DFT results

crystal; case; functional; remark; result
a-InGaZnO₄ (cooling rate 3 K/ps); "Ga atom (with a share of the trapped electrons; neighbours O at 1.85, 1.89 and 1.91 Å; nearest metal Ga at 2.57 Å; 1.72 Å from the defect) at an O vacancy (charge 0; the missing O was bonded to 1 In and 2 Ga; nearest metals Ga at 1.5 Å, Ga at 1.7 Å, In at 2.4 Å, In at 3.2 Å and Ga at 3.6 Å)"; HSE06 on r2SCAN geometries; "such values missed their lab check; a learned potential made the glass"; "⁷¹Ga quadrupole coupling constant (C_Q) 15.9 MHz; EFG asymmetry parameter η 0.35"
amorphous In-Ga-Zn oxide (In:Ga:Zn = 2:1:1); Ga atom (bonded to 5 O at 1.85 to 2.02 Å), defect-free, quenched sample 2; HSE06 on r2SCAN geometries; "such values missed their lab check; a learned potential made the glass"; ⁷¹Ga quadrupole coupling constant (C_Q) 7.8 MHz
amorphous-phase Ga₂O₃; "Ga atom (bonded to 5 O; 2.68 Å from the defect) at an O vacancy holding two H (charge 0; as two H on metals; the missing O was bonded to 3 Ga; nearest metals Ga at 1.6 Å, Ga at 1.8 Å, Ga at 2.7 Å, Ga at 2.8 Å and Ga at 3.4 Å)"; HSE06 on r2SCAN geometries; "such values missed their lab check; a learned potential made the glass"; ⁷¹Ga quadrupole coupling constant (C_Q) 45.5 MHz
amorphous mixed oxide of indium, gallium and zinc in the atomic proportions 1:3:2; Ga atom (bonded to 6 O at 1.91 to 2.34 Å), undefected host, quenched structure no. 1; r2SCAN meta-GGA; "such values missed their lab check; a learned potential made the glass"; "⁷¹Ga quadrupole coupling constant (C_Q) 19.6 MHz; EFG asymmetry parameter η 0.39"
amorphous Ga-Zn-O with Ga:Zn = 1:2; "Ga atom (bonded to 4 O; 3.32 Å from the defect) at interstitial H (charge -1; as H on metal; nearest metals Zn at 1.6 Å, Zn at 1.8 Å, Zn at 2.8 Å, Zn at 3.2 Å and Ga at 3.3 Å)"; LAK on r2SCAN geometries; "such values missed their lab check; a learned potential made the glass; usually not the lowest form at this charge; includes a lasting rearrangement of the glass"; ⁷¹Ga quadrupole coupling constant (C_Q) 23.2 MHz
amorphous In-Ga-O with In:Ga = 1:5; Ga atom (bonded to 4 O at 1.83 to 1.89 Å) (the highest in coupling of 3 such), undefected host, quenched structure no. 1; HSE06 on r2SCAN geometries; "such values missed their lab check; a learned potential made the glass"; ⁷¹Ga quadrupole coupling constant (C_Q) 18.2 MHz
amorphous In-Ga-Zn oxide (In:Ga:Zn = 2:2:1); "Ga atom (bonded to 4 O; 2.57 Å from the defect) at interstitial H (charge +1; as a hydroxyl; nearest metals Ga at 2.3 Å, Ga at 2.5 Å, Ga at 2.6 Å, In at 2.7 Å and In at 3.5 Å)"; r2SCAN meta-GGA; "such values missed their lab check; a learned potential made the glass; includes a lasting rearrangement of the glass"; "⁷¹Ga quadrupole coupling constant (C_Q) 18.0 MHz; EFG asymmetry parameter η 0.34"
amorphous Ga-Zn-O with Ga:Zn = 2:1; Ga atom (bonded to 5 O at 1.84 to 2.19 Å), undefected host, quenched structure no. 1; r2SCAN meta-GGA; "such values missed their lab check; a learned potential made the glass; the sign means little, as η is near 1"; "⁷¹Ga quadrupole coupling constant (C_Q) 15.1 MHz; EFG asymmetry parameter η 0.96"
amorphous In-Ga-O with In:Ga = 3:1; Ga atom (bonded to 4 O at 1.82 to 1.89 Å), undefected host, quenched structure no. 4; r2SCAN with semicore states; "such values missed their lab check; a learned potential made the glass"; ⁷¹Ga quadrupole coupling constant (C_Q) 21.1 MHz
amorphous In-Ga-O with In:Ga = 1:1; Ga atom (bonded to 6 O at 1.86 to 2.15 Å), undefected host, quenched structure no. 3; HSE06 on r2SCAN geometries; "such values missed their lab check; a learned potential made the glass"; ⁷¹Ga quadrupole coupling constant (C_Q) -24.3 MHz
amorphous Ga-Zn oxide (Ga:Zn = 5:1); "Ga atom (with a share of the trapped electrons; neighbours O at 1.95, 1.97, 1.99 and 2.17 Å; nearest metal Ga at 2.48 Å; 2.61 Å from the defect) at interstitial H (charge -1; as a hydroxyl; nearest metals Ga at 2.3 Å, Zn at 2.4 Å, Ga at 2.5 Å, Ga at 2.6 Å and Ga at 2.7 Å)"; LAK on r2SCAN geometries; "such values missed their lab check; a learned potential made the glass; metals trap two of the electrons, and in HSE06 such forms are almost never as stable as charge +1; includes a lasting rearrangement of the glass"; "⁷¹Ga quadrupole coupling constant (C_Q) 33.1 MHz; EFG asymmetry parameter η 0.80"